DFT results

Formula, Space group, Case, Functional, Remark, Result
potassium manganese chloride (KMnCl3), I4/mcm, "substitutional Br on the Cl site (Br(Cl)) (2-fold site), 1 in 24", r2SCAN+rVV10, -, M_tot per cell 0.000 μ_B; highest spin magnetic moment among all atomic sites 4.489 μ_B
Ni4Cu3Zn intermetallic, I4/mmm, -, SOGGA, doubtful, density of states within about 0.2 eV of the Fermi energy 1.255 states/eV per atom
Ge5Si2, Imm2, "neutral Ge vacancy (site 5 of 6), 28-atom cell", r²SCAN, -, average nearest-neighbor outward relaxation at the defect site -0.435 Å; maximum host-atom displacement Δr_max 0.843 Å
Hf3ZrPd2 intermetallic, P4mm, -, r²SCAN, -, calculated band gap 0.00 eV